Calculated properties

MoPd3 in I4/mmm, (100) surface, 7.7 Å film / r²SCAN / work function Φ 4.92 eV
Ti3Nb2Al2 in #166, neutral aluminum antisite on the titanium site (next to 4 Al, 6 Nb and 4 Ti), supercell of 28 atoms / r²SCAN / electronic DOS in a window of about ±0.4 eV centered on the Fermi energy 0.898 states/eV per atom
Zr4ZnPd17Ag2 in #107 / PBEsol / electronic DOS in a window of about ±0.4 eV centered on the Fermi energy 0.417 states/eV per atom
gadolinium scandate(001) surface in #11, film thickness 12.0 Å / r²SCAN / maximum site-projected spin moment 6.923 μB
MgAg2GeS4(100) surface in #82, film thickness 5.6 Å / PBEsol / γ_surf 0.44 J m-2
SrLa2P in Cm, neutral Sr vacancy, 36-atom cell / SCAN+rVV10 / electronic DOS in a window of about ±0.4 eV centered on the Fermi energy 1.220 states/eV per atom
germanium nitride in #141, zinc at the germanium position (4-fold site), 1-in-12 replacement / mBJ / net magnetic moment of the simulation cell (spin only) 2 μB / maximum site-projected spin moment 0.317 μB
SrPd6Sb4 in #187 / r²SCAN / lattice constant a 7.688 Å / lattice constant c 4.279 Å